DFT results

Formula	Space group	Method	Remark	Formation enthalpy [eV atom⁻¹]
AgCu2SbTe4	I-42m	SCAN+rVV10	doubtful: it includes the strain energy of another functional's geometry	-0.02
TiSi4C5	R3m	r²SCAN	-	-0.30
Ag2HgSnS3Te	Cm	PBEsol	-	-0.20
ordered Sn0.5Ge1.5C3	I-4m2	MACE-MPA-0 (machine-learned potential)	-	0.80